First-principles data

We ran SevenNet-l3i5+D3(BJ) (machine-learned potential) on Hg3SiS2F6 (space group P-3m1) and found that its formation energy is -1.84 eV per atom. We ran PBEsol on ZrScGa4 (space group P6/mmm) and found that its formation energy is -0.57 eV per atom. We ran PET-OMat-S (machine-learned potential) on Mg6Cd2Zn4Te3Se9 (space group Pm) and found that its formation energy is -0.85 eV per atom. We ran r²SCAN on ordered Mg0.5Hg0.5SnSe2 (space group Imma) (Imma configuration, 46% heteroatomic pairs) and found that its formation energy is -0.56 eV per atom. We ran N12 on Nb3VCo2Si4 (space group C2) and found that its formation energy is -0.85 eV per atom. When Sr7Bi3O2 (space group I4/mmm) is calculated with MACE-MPA-0 (machine-learned potential), the formation energy is -1.55 eV per atom. When TiPt2Se3Te3 (space group P31m) is calculated with rev-vdW-DF2, the formation energy is -0.48 eV per atom. When Ba2SrIn3Ge3H3 (space group R3) is calculated with PBEsol, the formation energy is -0.47 eV per atom.